1. LaY3S6 (010) surface (P2_1/m, monoclinic), 4.0-Å-thick slab: DFT-r2SCAN electron affinity (EA) 3.34 eV
2. Mg5SSe4 (I-4, tetragonal): DFT-PBEsol volume per atom 25.4 A^3/atom
3. V3Co4Ga (Fmmm, orthorhombic): DFT-PBEsol (remark: doubtful: it relaxed to a cell whose proportions differ from the given one's by over 8%) near-Fermi-level density of states (DOS, window half-width ≈ 0.4 eV) 0.972 states/eV per atom, spin polarisation near the Fermi level 44.45 %, largest single-site spin moment (m_max) 1.037 μB
4. YScSb (100) surface (P4/nmm, tetragonal), 8.6-Å-thick slab: DFT-r2SCAN calculated energy band gap 0.00 eV
5. LiNbO2 (P6_3/mmc, hexagonal), Na_Li defect, 12.5% Na substitution: DFT-HSE06 calculated maximum bandgap in the neighbourhood of the Fermi energy 2.397 eV, calculated occupied-unoccupied gap 2.397 eV
6. NbAuAl (P6_3/mmc, hexagonal), V_Au× defect, 36-atom cell, μi = μi(pure element): DFT-PBEsol E_form 2.42 eV
7. Pb4SnSe2Te3 (Imm2, orthorhombic): DFT-HSE06 calculated maximum bandgap in the neighbourhood of the Fermi energy 0.715 eV, calculated occupied-unoccupied gap 0.715 eV
8. RbAgC2 (110) surface (P4/mmm, tetragonal), 9.5-Å-thick slab: DFT-PBEsol E_surf 0.14 J/m^2
9. Ta2AgAl3 (10-10) surface (P6_3/mmc, hexagonal), 13.4-Å-thick slab: DFT-r2SCAN near-Fermi-level density of states (DOS, window half-width ≈ 0.2 eV) 0.328 states/eV per atom
10. IrPt (P4/nmm), (100) surface, 6.8 Å film: r2SCAN+SOC E_surf 2.54 J/m^2
11. Sc5Si3 (P6_3/mcm, hexagonal), As_Sc defect (8-fold site), 1/20 substitution: DFT-HSE06 near-Fermi-level density of states (DOS, window half-width ≈ 0.4 eV) 0.442 states/eV per atom
12. Pd4Ni5 (I4/mmm, tetragonal): MEAM (force field) compression modulus 188 GPa